* plutonium oxyfluoride (100) [P4/nmm, no. 129], 5.9 Å thick layer: PBEsol E_surf 1.0 J m⁻²
* TlCdInBr6 [P312], (11-20) surface, 10.5 Å film: PBEsol E_surf 0.1 J m⁻²
* InSn [Pmmn], (001) surface, 6.7 Å film: SevenNet-0 (machine-learned potential) E_surf 0.2 J m⁻²
* Be2HgZnSe4 (010) [Cm, no. 8], 3.9 Å thick layer: PBEsol E_surf 0.2 J m⁻²
* Co2Al (100) [Cmmm, no. 65], 8.0 Å thick layer: PBEsol E_surf 2.4 J m⁻²
* Al2BP2As [I-4m2], (100) surface, 9.1 Å film: LDA (remark: doubtful: it includes the strain energy of another functional's geometry) E_surf 0.9 J m⁻²
* Pd2Te2SeS (100) [P2_1, no. 4], 18.3 Å thick layer: BEEF-vdW (remark: doubtful: it includes the strain energy of another functional's geometry) E_surf 0.3 J m⁻²
* CdHg2SSe2 [Cmc21], (100) surface, 12.8 Å film: PBEsol E_surf 0.2 J m⁻²
* Pd3Cu [P63/mmc], (0001) surface, 8.9 Å film: r²SCAN E_surf 1.5 J m⁻²
* Cd3ZnTe4 (010) [Pmc2_1, no. 26], 15.6 Å thick layer: bond-order (force field) E_surf 0.5 J m⁻²
* HfZrCoNi [Amm2], (110) surface, 6.3 Å film: HSE06 (remark: doubtful: it includes the strain energy of another functional's geometry) E_surf 1.9 J m⁻²
* Zr2NbRh (110) [P4/mmm, no. 123], 9.3 Å thick layer: r2SCAN+SOC E_surf 1.9 J m⁻²
* InSn2 [I4/mmm], (001) surface, 7.4 Å film: MACE-MPA-0 (machine-learned potential) E_surf 0.4 J m⁻²
* Ir2CoPt (11-20) [R3m, no. 160], 8.1 Å thick layer: HSE06 (remark: doubtful: it includes the strain energy of another functional's geometry) E_surf 2.6 J m⁻²
* Pt5Sn (100) [C2/m, no. 12], 4.2 Å thick layer: HSE06 (remark: doubtful: it includes the strain energy of another functional's geometry) E_surf 2.0 J m⁻²
* D024 TiPt3 [P63/mmc], (0001) surface, 11.2 Å film: optB86b-vdW (remark: doubtful: it includes the strain energy of another functional's geometry) E_surf 2.2 J m⁻²
* Sc3Zn4Al2 (010) [C2/m, no. 12], 8.6 Å thick layer: PET-OMAD-S (machine-learned potential) E_surf 1.5 J m⁻²
* Ba2Se3 [P-1], (010) surface, 14.7 Å film: HSE06 E_surf 0.4 J m⁻²
* MgSiPAs (010) [Cc, no. 9], 16.5 Å thick layer: HSE06 E_surf 0.8 J m⁻²
* InGa4PAs4 [R3m], (11-20) surface, 4.0 Å film: HSE06 E_surf 0.5 J m⁻²
* Ti3MoC4 (100) [I4/mmm, no. 139], 4.3 Å thick layer: PBEsol E_surf 1.9 J m⁻²
* Ta4Mn [I4/m], (110) surface, 15.3 Å film: r²SCAN E_surf 2.9 J m⁻²
* K4AgCl5 (100) [I4, no. 79], 4.8 Å thick layer: PBEsol E_surf 0.2 J m⁻²
* CdHg2S3 (100) [Imm2, no. 44], 8.3 Å thick layer: PBEsol E_surf 0.3 J m⁻²
* Pb5SnTe6 (010) [C2/m, no. 12], 6.8 Å thick layer: WC (remark: doubtful: it includes the strain energy of another functional's geometry) E_surf 0.6 J m⁻²
* zinc selenide (11-20) [R3m, no. 160], 10.0 Å thick layer: MACE-MPA-0+D3(BJ) (machine-learned potential) E_surf 0.5 J m⁻² [measured: ZnSe (F-43m): surface energy = 0.6 J/m² ((110) face, fracture energy, fracture experiments)]
* Nb2CuSi2 (100) [Immm, no. 71], 7.3 Å thick layer: r2SCAN+SOC E_surf 2.5 J m⁻²
* LaCu2Zn4 [I4/mmm], (101) surface, 4.0 Å film: PBEsol E_surf 1.4 J m⁻²
* MgLaPd4In2 (11-20) [R-3m, no. 166], 11.3 Å thick layer: LDA (remark: doubtful: it includes the strain energy of another functional's geometry) E_surf 1.3 J m⁻²
* SrYO (001) [C2/m, no. 12], 7.8 Å thick layer: r2SCAN+D3(BJ)-ATM E_surf 0.7 J m⁻²
* cubic double perovskite barium holmium tantalate (110), 5.9 Å thick layer: PET-OMat-S (machine-learned potential) E_surf 1.2 J m⁻²
* SrCu2In5 (010) [C2/m, no. 12], 7.8 Å thick layer: PBEsol E_surf 0.9 J m⁻²